{"formula": "cleavage of the Si–N bond by aqueous OH⁻ in the SiF₃-N(CH₃)₂ cluster model of SiCN", "case": "associative attack at 1 molar etchant, with 3 more water molecules included explicitly", "xc": "DLPNO-CCSD(T)/CBS//B3LYP-D4 plus ωB97M-V/SMD solvation", "remark": "this method missed its lab check; the change with temperature is unreliable; ωB97M-V's Si-N barriers are far below those from measured etch rates", "log₁₀(k_TST/s⁻¹) per bond (80 °C, [etchant] = 1 M)": 4.1}
{"formula": "alpha-quartz SiO2", "sg": "P3221", "case": "N on O's site next to Zr on Si's site, charge +2, spin 1/2, about C1 symmetry, nucleus: O with 1 Si at 1.63 Å and 1 Zr at 1.91 Å, 2.76 Å from the atom with the most spin", "xc": "r2SCAN on HSE06 geometries", "remark": "in a test radical the isotropic part was over 25% off the all-electron value", "isotropic hyperfine parameter a for ¹⁷O [MHz]": -6.76, "¹⁷O dipolar hyperfine coupling T (A∥ = a_iso + 2T) [MHz]": -3.73}
{"formula": "sphalerite-type AlN with Sr and Hf occupying 8.33% and 8.33% of the cation sublattice, respectively", "case": "zero stress, one Al₄₀Sr₄Hf₄N₄₈ special quasirandom structure (SQS)", "xc": "r2SCAN+rVV10", "Bader charge of Al (average) [e]": 2.48, "Bader charge of Hf (average) [e]": 2.30, "Bader charge of Sr (average) [e]": 1.41, "Bader charge of N (average) [e]": -2.38}
{"formula": "CdI₂ sublimation as Cd₂I₄ vapor (2 formula units per gas molecule)", "case": "layered crystal, P3m1, 10 formula units in the primitive cell", "xc": "r2SCAN+rVV10//rev-vdW-DF2", "remark": "the same calculation in rev-vdW-DF2 missed its lab check on differences between like compounds", "static sublimation energy without vibrational contributions [kJ mol⁻¹]": 218.8, "molar enthalpy of sublimation at T = 298 K, taken as the electronic sublimation energy minus 2RT [kJ mol⁻¹]": 213.9}
{"formula": "V_O near the a-Al₂O₃/β-Ga₂O₃(-201) interface", "case": "0.7 Å into the amorphous Al2O3 from interface 2, total charge +2, reaction: H in the O vacancy + H on a nearby anion → the vacancy + H2", "xc": "r2SCAN meta-GGA", "remark": "one path at one site in one model; not checked against measurements", "reverse reaction barrier [eV]": 0.15}
{"formula": "tetragonal ordered Mg₀.₅Zn₀.₅Se", "sg": "P-4m2", "case": "Pt interstitial, ordered alloy", "xc": "HSE06 hybrid DFT", "remark": "a lower state may be missing; a charge may not be stable; this method missed its lab check on levels", "zero-phonon energy for electron capture at a centre of charge +1 [eV]": 2.24, "reorganisation energy λ for electron capture by a centre of charge +1 [eV]": 0.76, "photoluminescence peak energy for radiative recombination of a conduction-band electron with the defect in charge state +1 [eV]": 1.48, "FWHM at 300 K of the luminescence from electron capture by a centre of charge +1 [eV]": 0.48}
{"formula": "reaction H2* + Br* → HBr* + H* on Si/Ti-terminated C54-TiSi2(131) (axes a < b < c)", "xc": "optB88-vdW//rev-vdW-DF2", "remark": "not checked against measurements", "reaction energy relative to isolated adsorbed species, without coadsorbate interactions [eV]": 1.64}
{"formula": "reaction of Nb(CH₃)₃Cl₂ with HI to form Nb(CH₃)₃ClI and HCl in the gas phase", "xc": "transition-state theory with Eckart tunneling on CCSD(T)//ωB97X-D3(BJ)", "remark": "the same calculation in ωB97M-V missed its lab check on rates; its basis overbinds saddles with such heavy atoms, so the barrier is probably too low", "log10(k∞/cm³ molecule⁻¹ s⁻¹) at 100 °C": -21.3, "log10(k∞/cm³ molecule⁻¹ s⁻¹) at 200 °C": -19.6, "log10(k∞/cm³ molecule⁻¹ s⁻¹) at 300 °C": -18.5, "log10(k∞/cm³ molecule⁻¹ s⁻¹) at 400 °C": -17.7}